Computed values

Within r²SCAN+U linear response, Monte Carlo, YIG garnet (transition: Curie) is found to have a linear-response Curie temperature T_C of 442 K. Measurements on it find a Curie temperature of 560 K (garnet, crystalline). Fe2CoSi in P-43m (transition: Curie) was studied in r²SCAN linear response, Monte Carlo, where its linear-response Curie temperature T_C equals 1237 K. VFe2Ru in F-43m (transition: Curie) was studied in PBE linear response, Monte Carlo, where its linear-response Curie temperature T_C equals 925 K. MnFeGaO4 in Imma (transition: Curie) was studied in r²SCAN linear response, Monte Carlo, where its linear-response Curie temperature T_C equals 468 K. Measurements on MnFeGaO4 (spinel, Fd-3m) find a Curie temperature of 223 K.